Computed values

WMoS4 in P-6m2, P-6m2 order with 0% unlike pairs | HSE06+D3 | average volume per atom 17.8 Å³/atom
Mn3Ag2 in I4/mmm | PET-OMat-S (machine-learned potential) | G_VRH 37.52 GPa | Hill Young's modulus EH 100.7 GPa | elastic modulus C11 187.8 GPa | elastic modulus C12 31.18 GPa | elastic modulus C13 95.29 GPa | elastic modulus C33 143.2 GPa
CuAlTe2 in Pm | r2SCAN+D3(BJ) | lowest optical-branch frequency at the BZ center (negative for an imaginary mode) 24.31 cm^-1
alpha-quartz GeO₂, uniaxially strained by -2% along [0001] | MGGAC (remark: doubtful) | hole effective mass (harmonic mean over directions) 3.707 m_e
CoPt₂Pd in No. 123 | EAM (force field) | elastic modulus C44 86.85 GPa | Poisson's ratio (Hill) 0.382 | longitudinal sound speed in the polycrystalline material 4.497 km/s | speed of sound (shear waves, polycrystal) 1.965 km/s | Debye characteristic temperature from elastic data 275.3 K
cubic Laves phase Ni₂Gd | DFT-PBEsol | ΔEf -0.44 eV atom⁻¹
LaCoSb in No. 109 | DFT-PBEsol | elastic modulus C33 138.8 GPa | elastic modulus C44 7.61 GPa | Poisson's ratio (Hill) 0.413 | longitudinal sound speed in the polycrystalline material 3.913 km/s | speed of sound (shear waves, polycrystal) 1.506 km/s | Debye characteristic temperature from elastic data 179.1 K
BaCaSn₂O₆ in No. 123 | MACE-MPA-0 (machine-learned potential) | ΔEf -2.28 eV atom⁻¹
TiVGe₂Si₂ in No. 22 | vdW-DF3-opt2 | average volume per atom 14.3 Å³/atom
KSbI4 in C2/m | PBEsol+D3 (remark: doubtful) | conduction-band effective mass 0.50 m_e
Au3AsSe3 in R3c | LAK (remark: doubtful: it includes the strain energy of another functional's geometry) | ΔEf -0.17 eV atom⁻¹
SnSiP₂ in No. 122 | LAK | average volume per atom 23.3 Å³/atom